* Sr2SnSb2 (space group P4/mbm, #127), 119Sn Mössbauer resonance: r2SCAN+rVV10 Sn isomer shift relative to CaSnO3 or SnO2 2.79 mm/s, quadrupole splitting (QS) at the Sn site 1.92 mm/s, electric field gradient (EFG) Vzz at tin nuclei -23.2 ×10²¹ V/m², EFG asymmetry parameter η at the Sn site 0.00
* K2ThF6 (space group Immm): r²SCAN electron effective mass along a 2.5 m₀
* ZnCoTi(PO4)3 (space group R3c, #161): r2SCAN+U electric field gradient (EFG) Vzz at zinc nuclei -2.26 ×10²¹ V/m², EFG asymmetry parameter η at the Zn site 0.00, size of the Zn NMR quadrupolar coupling CQ 6.66 MHz, highest-frequency Zn NQR line 2.00 MHz, electric field gradient (EFG) Vzz at cobalt nuclei -21.1 ×10²¹ V/m², EFG asymmetry parameter η at the Co site 0.00
* RbNa2LiCl4 (space group Cmcm): r²SCAN band gap Eg neglecting spin-orbit coupling (r2SCAN) 5.95 eV
* Sr2Mg3In (space group R-3m, #166): r²SCAN density of electronic states at εF 0.64 per eV per atom
* K3Pr2SmSe6 (space group C2/m, #12): r2SCAN+rVV10 formation energy from the elements -2.0 eV/atom
* CaCF (space group C2/m, #12): HSE computed lowest direct bandgap 4.68 eV, computed band gap with SOC 4.47 eV
* HfCoBN (space group P4/nmm, #129): r²SCAN N(EF) including spin-orbit coupling 0.48 per eV per atom, cohesion energy calculated with SO coupling 6.43 eV/atom
* CoPt (space group Pmma, #51): r²SCAN magnetic moment on the cobalt atom 2.24 μB, magnetic moment on the platinum atom 0.45 μB; vs measured: CoPt (CuAuI type, P4/mmm): ordered moment = 1.6 μB (for Co, ordered), ordered moment = 0.25 μB (for Pt, atomically ordered)
* K5O2Br (space group Cmcm, #63): r2SCAN+rVV10 shifted to the HSE06 gap computed offset of the absorption onset above the band gap 0.13 eV, photon energy at which the direct absorption coefficient reaches 10 μm⁻¹ 4.13 eV, direct absorption coefficient at 589 nm 0.035 per μm, photovoltaic efficiency limit of a 0.5 μm film from direct optical transitions 17.5 %
* Ti2VCu (space group P4/mmm): r²SCAN electric field gradient (EFG) Vzz at titanium nuclei 0.96 ×10²¹ V/m², EFG asymmetry parameter η at the Ti site 0.48, size of the Ti NMR quadrupolar coupling CQ 5.76 MHz, highest-frequency Ti NQR line 1.20 MHz, electric field gradient (EFG) Vzz at vanadium nuclei 2.98 ×10²¹ V/m², EFG asymmetry parameter η at the V site 0.00
* Ni3InGe2 (space group P6/mmm): r²SCAN cell volume per atom 15 Å³ per atom
* BaSrAl4O8 (space group P-31m): r2SCAN + SOC r2SCAN band gap with spin-orbit coupling 5.20 eV
* Er12Re5C15 (space group P-62m, #189): r²SCAN resistivity–mean free path product along the worst axis 66.6 ×10⁻¹⁶ Ω m², spin polarization P of the electric current 23 %
* FeOF (iron(III) oxyfluoride) (space group Pnma, #62): HSE maximum magnitude of the atomic-sphere moment μ(Fe) 3.91 μB, maximum magnitude of the atomic-sphere moment μ(O) 0.11 μB; vs measured: FeOF (tetragonal, P42/mnm): ordered moment = 4.8 μB (for Fe, neutron diffraction)
* Ca2Ru2O7 (space group Ima2, #46): r2SCAN shifted to the HSE06 gap computed offset of the absorption onset above the band gap 0.20 eV, photon energy at which the direct absorption coefficient reaches 10 μm⁻¹ 2.27 eV, direct absorption coefficient at 589 nm 3.0 per μm, photovoltaic efficiency limit of a 0.5 μm film from direct optical transitions 21.7 %